Computed values

formula	case	functional	remark	base-10 logarithm of the forward reaction rate constant (s⁻¹) from the adsorbed complex at 300 °C	base-10 logarithm of the forward reaction rate constant (s⁻¹) from the adsorbed complex at 400 °C
OH-terminated amorphous SiO2 (4.1 OH nm⁻²)	reaction (O)2SiH(NMe2)* + H2O → (O)2SiH(OH)* + HNMe2 (co-reactant's ligand exchange; following O-H* + SiH(NMe2)3 → O-SiH(NMe2)2* + HNMe2 and then O-H* + O-SiH(NMe2)2* → (O)2SiH(NMe2)* + HNMe2; the grafted Si is bonded to two O of the surface), calculated in a cell of 1.45 square nanometers	transition-state theory on HSE06-D3(BJ)//r2SCAN+rVV10 with a CCSD(T) cluster correction	r2SCAN+rVV10 missed its lab check on barriers; one patch of a glass that a learned potential made	5.2	6.2